Computed values

Y2Fe3Ru (R-3m) by DFT-PBEsol => formation energy per atom -0.1 eV/atom
AgAuIn2Te4 (P-42m) by DFT (r2SCAN) => formation energy per atom -0.3 eV/atom
FeIr5 (Cmmm) by DFT (r2SCAN) => formation energy per atom -0.1 eV/atom
InZrTaN4 (R3m) by DFT (r2SCAN) => formation energy per atom -1.0 eV/atom
LuZrO3F (R3m) by DFT (r2SCAN) => formation energy per atom -3.9 eV/atom
AgGeF3 (P2_1/c) by r²SCAN+rVV10 => formation energy per atom -1.9 eV/atom
Sc2Ge2Te5 (Cm) by r²SCAN+rVV10 => formation energy per atom -0.8 eV/atom
ZnBe2S3 (I-4) by r²SCAN+rVV10 => formation energy per atom -1.1 eV/atom
Cu2VO5 (C2/c) by DFT (r2SCAN) => formation energy per atom -1.4 eV/atom
Mn3CoNi2 (C2/m) by DFT (r2SCAN) => formation energy per atom 0.0 eV/atom
YCu2Si (Cmcm) by DFT (r2SCAN) => formation energy per atom -0.5 eV/atom
Mn3Be (Pm-3n) by DFT (r2SCAN) => formation energy per atom 0.1 eV/atom
Sc2Fe3Co (P4_332) by DFT (r2SCAN) => formation energy per atom -0.2 eV/atom
NiGa2Sb3 (Pm) by r²SCAN+rVV10 => formation energy per atom -0.2 eV/atom
ScTeI7 (P6_3/mmc) by r²SCAN+rVV10 => formation energy per atom -0.5 eV/atom
Mg2Ta2O5 (P-1) by DFT (r2SCAN) => formation energy per atom -2.7 eV/atom